According to LAK on r2SCAN geometries, Nb_Zn-doped MgZnO2 (Pmc21) at 6.25% site fraction, 1.3×10²¹ Nb/cm³ (ordered alloy supercell, periodic charge-neutral doping, pristine r2SCAN lattice constants, SOC not included) (remark: not checked against measurements) has an EF relative to the CB edge (undoped host, rigid bands, equal number of added electrons) of 1.084 eV and a DOS(EF) of the pristine host under equivalent rigid-band electron doping of 2.3e+21 per eV per cm³.
At the CCSD(T)//ωB97X-D3(BJ) level, the gas-phase protolysis Al(CH3CH(CH3)O)(CH3)2 + CH3SH → Al(CH3S)(CH3)2 + CH3CH(CH3)OH shows an enthalpy change of the reaction at 298 K of 33.9 kJ/mol.
According to HSE06 on r2SCAN geometries, an In atom (bonded to 6 O; 3.77 Å from the defect) at an O vacancy with one H 4.4 Å away (charge +1; as H on metal; the missing O was bonded to 2 Ga and 1 Zn; the metals nearest to the vacant site are Ga at 1.8 Å, Ga at 2.0 Å, Zn at 2.7 Å, Zn at 2.9 Å and Zn at 3.2 Å) in amorphous phase of InGaZnO4 (3 K/ps quench) (remark: such values missed their lab check, which had only other elements; a learned potential made the glass) has a QCC C_Q for In-115 of -210 MHz.
At the r2SCAN-D4/SMD//B3LYP-D4 with no outer waters and a literature proton hydration energy level, the aqueous half-reaction [Ru(C10H12N2O8)(H2O)]⁻ + e⁻ ⇌ [Ru(C10H12N2O8)(H2O)]²⁻ (ligand, in any protonation state: ethylenediaminetetraacetate) (remark: the same calculation in ωB97M-V/SMD missed its lab check; the method's mean absolute error on like measurements is 0.26 V) shows a standard redox potential (vs. SHE) of -0.68 V.
At the GGA-PBEsol level, the substitutionally Th-doped Σ9 (221)[1-10] symmetric tilt boundary in fcc Ir (areal density of 1 Th per 0.45 nm² of interface, extension normal to the interface at 0 K, in-plane cell vectors frozen, 76-site bicrystal, minimum width 5.4 Å, interfaces 13 Å apart, strain relative to the Th-free bicrystal length, tensile stress positive) shows a tensile stress at 0% strain of -8.4 GPa, a tensile stress at 3% strain of 7.8 GPa and a tensile stress at 6% strain of 18.6 GPa.
According to HSE06 on r2SCAN geometries, an O atom (bonded to 1 In and 2 Ga; 3.05 Å from the defect) at interstitial H (charge -1; as a hydroxyl; nearest metals Zn at 2.4 Å, Ga at 2.5 Å, Zn at 2.6 Å, Ga at 2.6 Å and In at 3.1 Å) in a-InGaZnO (In:Ga:Zn = 1:4:1) (remark: such values missed their lab check; a learned potential made the glass; metals trap two of the electrons, and in HSE06 such forms are almost never as stable as charge +1; includes a lasting rearrangement of the glass) has a ¹⁷O quadrupolar coupling constant C_Q of 5.56 MHz.
According to HSE, interstitial Pt (Pt(i)) in CuAu-I ordered In0.5Ga0.5As (ordered alloy, at the energy minimum of the migration path) (remark: a rival form or path lies close; not checked against measurements) has a relaxation volume ΔV_rel of the 0 charge state of 19.0 Å3.
According to r2SCAN molecular dynamics, the S recoil in tungsten disulphide (WS2) (2H polytype, bonded to 3 W, 150-atom supercell at 0 K, r2SCAN+rVV10 lattice, recoil along [-0.11 -0.89 1 -0.55], 104° off a bond direction, passing 1.1 Å from the S atom 4.7 Å ahead) has a greatest distance of the primary recoil atom from its original site for an initial kinetic energy of 6.91 eV of 1.73 Å, a greatest distance of the primary recoil atom from its original site for an initial kinetic energy of 8.29 eV of 2.33 Å, a greatest distance of the primary recoil atom from its original site for an initial kinetic energy of 9.95 eV of 2.70 Å, a greatest distance of the primary recoil atom from its original site for an initial kinetic energy of 11.9 eV of 4.51 Å, a greatest distance of the primary recoil atom from its original site for an initial kinetic energy of 14.3 eV of 4.84 Å and a greatest distance of the primary recoil atom from its original site for an initial kinetic energy of 15.7 eV of 5.49 Å.